First-principles data

compound & space group & case & functional & remark & result \\
\hline
Mn$_2$FeSn(100) & Ama2 & 4.2 Å film & PBEsol & - & density of states N(E) averaged over approximately E$_F$ ± 0.2 eV 0.968 states/eV per atom; spin polarization ratio near the Fermi energy -56.01 %; maximum site-projected spin moment 3.222 Bohr magnetons \\
orthorhombic tungsten diphosphide(010) & - & 5.6 Å film & PBEsol & - & density of states N(E) averaged over approximately E$_F$ ± 0.2 eV 0.806 states/eV per atom \\
Nb$_2$W$_3$(010) & Fmmm & 4.5 Å film & PBE & - & density of states N(E) averaged over approximately E$_F$ ± 0.2 eV 1.202 states/eV per atom \\
TaWSi4 & Cmmm & - & r2SCAN+SOC & - & density of states N(E) averaged over approximately E$_F$ ± 0.2 eV 0.217 states/eV per atom \\
NiRhCuAl & Pmm2 & - & r2SCAN & - & density of states N(E) averaged over approximately E$_F$ ± 0.2 eV 0.809 states/eV per atom; mean Fermi velocity ⟨v$_F$⟩ 2.883 10⁵ m/s \\
CaBi$_2$ & - & thin film exposing the (001) face, about 9 Å thick, with Sr for the outermost Ca & LDA (VWN) & doubtful & density of states N(E) averaged over approximately E$_F$ ± 0.2 eV 0.450 states/eV per atom \\
Sc$_3$Pb(100) & I4/mmm & 6.5 Å film & rVV10 & - & density of states N(E) averaged over approximately E$_F$ ± 0.2 eV 1.794 states/eV per atom \\
Fe$_4$Co(001) & C2/c & 4.4 Å film & r2SCAN & doubtful & density of states N(E) averaged over approximately E$_F$ ± 0.2 eV 2.119 states/eV per atom \\
Ru$_3$Co$_4$ & C2/m & - & LDA & - & density of states N(E) averaged over approximately E$_F$ ± 0.2 eV 1.331 states/eV per atom \\
β-tin silicon(001) & I4$_1$/amd & 10.6 Å film & r2SCAN & doubtful & density of states N(E) averaged over approximately E$_F$ ± 0.2 eV 0.320 states/eV per atom \\
δ-titanium hydride(110) & Fm-3m & 10.9 Å film & r2SCAN & - & density of states N(E) averaged over approximately E$_F$ ± 0.2 eV 0.504 states/eV per atom \\
WC-type niobium nitride & - & - & rVV10 & - & density of states N(E) averaged over approximately E$_F$ ± 0.2 eV 0.110 states/eV per atom \\
sodium superoxide & - & thin film exposing the (010) face, about 8 Å thick, with N for the outermost O & PBEsol & - & density of states N(E) averaged over approximately E$_F$ ± 0.2 eV 1.031 states/eV per atom \\
hcp rhodium & - & - & PBE & - & density of states N(E) averaged over approximately E$_F$ ± 0.2 eV 1.742 states/eV per atom \\
TiNiCuZn(110) & P4mm & 8.6 Å film & PBEsol & - & density of states N(E) averaged over approximately E$_F$ ± 0.2 eV 0.745 states/eV per atom \\
Si$_5$CGe$_4$(11-20) & R3m & 7.5 Å film & LDA & - & density of states N(E) averaged over approximately E$_F$ ± 0.2 eV 0.264 states/eV per atom \\